{"compound": "amorphous InGaO_x (In/Ga = 1/2)", "system": "O atom (bonded to 3 Ga; 2.51 Å from the defect) at interstitial H (charge +1; as a hydroxyl; nearest metals Ga at 2.4 Å, In at 2.5 Å, Ga at 2.6 Å, In at 2.7 Å and Ga at 2.8 Å)", "method": "DFT-r2SCAN", "remark": "not checked against measurements; a learned potential made the glass; without the cell's charged background, about 0.2 eV higher per unit of positive charge; with the core hole its sign may differ", "O 1s XPS binding energy shift (initial-state approximation) referenced to the mean of all O sites in the defect-free film [eV]": -0.24, "initial-state chemical shift of the O 1s XPS binding energy from the same atom's defect-free value [eV]": 0.16}
{"compound": "amorphous InGaZnO4 with a low mass density of 5.53 g cm⁻³", "system": "O atom (neighbours Zn at 2.00 Å (which has 4 O), Zn at 2.15 Å (3 O), In at 2.15 Å (5 O), In at 2.25 Å (5 O); 2.05 Å from the defect) at an O vacancy holding one H (charge -1; as H on metal; the missing O was bonded to 2 In and 1 Zn; nearest metals In at 2.0 Å, In at 2.1 Å, Zn at 2.7 Å, Zn at 3.5 Å and In at 3.6 Å)", "method": "DFT-r2SCAN", "remark": "not checked against measurements; a learned potential made the glass; it may ionize in a larger cell; metals trap two of the electrons, and in HSE06 such forms are almost never as stable as charge +1; without the cell's charged background, about 0.2 eV higher per unit of positive charge; with the core hole its sign may differ", "O 1s XPS binding energy shift (initial-state approximation) referenced to the mean of all O sites in the defect-free film [eV]": -0.38, "initial-state chemical shift of the O 1s XPS binding energy from the same atom's defect-free value [eV]": -0.46}
{"compound": "amorphous InGaZnO_x (In/Ga/Zn molar ratio 5/1/3)", "system": "O atom (bonded to 3 In; to 3 In and 1 Zn without the defect; 3.02 Å from the defect) at interstitial H (charge -1; as a hydroxyl; nearest metals Zn at 2.4 Å, Zn at 2.5 Å, In at 2.5 Å, In at 2.9 Å and In at 3.3 Å)", "method": "DFT-r2SCAN", "remark": "not checked against measurements; a learned potential made the glass; it may ionize in a larger cell; metals trap two of the electrons, and in HSE06 such forms are almost never as stable as charge +1; includes a lasting rearrangement of the glass; without the cell's charged background, about 0.2 eV higher per unit of positive charge; with the core hole its sign may differ", "O 1s XPS binding energy shift (initial-state approximation) referenced to the mean of all O sites in the defect-free film [eV]": -0.56, "initial-state chemical shift of the O 1s XPS binding energy from the same atom's defect-free value [eV]": -0.27}
{"compound": "amorphous InGaZnO_x (In/Ga/Zn molar ratio 1/3/2)", "system": "O atom (bonded to 1 Ga and 2 Zn; 2.65 Å from the defect) at an O vacancy holding one H (charge -1; as H on metal; the missing O was bonded to 1 In and 3 Ga; nearest metals Ga at 1.8 Å, Ga at 2.2 Å, In at 2.2 Å, Ga at 2.4 Å and Ga at 3.0 Å)", "method": "DFT-r2SCAN", "remark": "not checked against measurements; a learned potential made the glass; metals trap two of the electrons, and in HSE06 such forms are almost never as stable as charge +1; includes a lasting rearrangement of the glass; without the cell's charged background, about 0.2 eV higher per unit of positive charge; with the core hole its sign may differ", "O 1s XPS binding energy shift (initial-state approximation) referenced to the mean of all O sites in the defect-free film [eV]": -0.56, "initial-state chemical shift of the O 1s XPS binding energy from the same atom's defect-free value [eV]": -0.43}